Formula, Symmetry, Theory, Calculated band-gap energy [eV], experiment
LaTaON2, Fmmm, HSE, 1.6, "LaTaON2 (phase not stated): optical gap = 2.0 eV (powder, diffuse reflectance onset)"
Li2MnCl4, R3m, r2SCAN+U+rVV10, 4.4, -